DFT results

Pt(CH2CHCH2)2 + SiH2Cl2 → Pt(CH2CHCH2)Cl + SiH2ClCH2CHCH2 (gas-phase ligand exchange)
functional: transition-state theory with Eckart tunneling on PBE0-D3(BJ)//ωB97X-D3(BJ)
remark: not checked against measurements
log10 of the high-pressure-limit rate constant (cm³ molecule⁻¹ s⁻¹) at 100 °C: -25.9
log10 of the high-pressure-limit rate constant (cm³ molecule⁻¹ s⁻¹) at 200 °C: -23.7
log10 of the high-pressure-limit rate constant (cm³ molecule⁻¹ s⁻¹) at 300 °C: -22.2
log10 of the high-pressure-limit rate constant (cm³ molecule⁻¹ s⁻¹) at 400 °C: -21.1